{"compound": "monoclinic HfO₂", "system": "complex of niobium replacing hafnium and an interstitial hydrogen atom (Nb_Hf–Hᵢ), charge +1, spin 1/2, about C1 symmetry, nucleus: Nb with 7 O at 2.05 to 2.20 Å and 1 H at 2.33 Å, part of the defect and with the most spin", "method": "r²SCAN on HSE06 geometries", "remark": "transition-metal guests' couplings missed their lab check; much of the isotropic part may be the PAW potential's error; the PAW potential put a test molecule's isotropic part far off; the orbital term is left out, and may be large; in a test radical the isotropic part was over 25% off the all-electron value", "⁹³Nb isotropic hyperfine coupling constant [MHz]": -283}
{"compound": "monoclinic ZrO₂", "system": "complex of germanium replacing zirconium and niobium replacing zirconium (Ge_Zr–Nb_Zr), charge 0, spin 1/2, about C1 symmetry, nucleus: Nb with 7 O at 1.94 to 2.30 Å, part of the defect, 3.88 Å from the atom with the most spin", "method": "HSE06", "remark": "transition-metal guests' couplings missed their lab check; this charge is never the stable one", "⁹³Nb isotropic hyperfine coupling constant [MHz]": -8.79, "axial part (A∥ − A_iso)/2 of the niobium-93 hyperfine tensor [MHz]": 1.81}
{"compound": "rutile SnO₂", "system": "complex of niobium replacing tin and zinc replacing tin (Nb_Sn–Zn_Sn), charge +1, spin 1, about C1 symmetry, nucleus: Nb with 6 O at 1.83 to 2.10 Å, part of the defect, 4.89 Å from the atom with the most spin", "method": "DD-PBE0 on HSE06 geometries", "remark": "transition-metal guests' couplings missed their lab check", "⁹³Nb isotropic hyperfine coupling constant [MHz]": -0.27, "axial part (A∥ − A_iso)/2 of the niobium-93 hyperfine tensor [MHz]": 0.12}